Calculations on strontium dioxide (SrO$_{2}$) (space group #139) with r²SCAN+rVV10 yield a calculated density of 4.83 g/cm^3, an E$_{hull}$ (compound itself excluded from the hull) of -113 meV atom⁻¹ and a cohesive energy (E$_{coh}$) of 4.71 eV/atom. Experimentally, SrO2 (I4/mmm) has a density of 4.7 g/cm³ (tetragonal).
Calculations on calcium monoaluminate (CaAl$_{2}$O$_{4}$) (space group #173) with DFT (r2SCAN) yield a ΔH$_{f}$ of -3.31 eV/atom. As measured, CaAl2O4 (orthorhombic) has a formation enthalpy of -2326 kJ/mol.
Calculations on CuGd$_{2}$KSe$_{4}$ (space group #63) with DFT (r2SCAN) yield a shear modulus of elasticity of 27 GPa and a modulus of elasticity in tension of 68 GPa.
Calculations on CuSrSbOSe$_{2}$ (space group #11) with r²SCAN+rVV10 with the gap of HSE06, with independent particles yield an extinction coefficient k of the film at 193 nm of 1.97 and a 193 nm refractive index (RI) of the film of 1.80.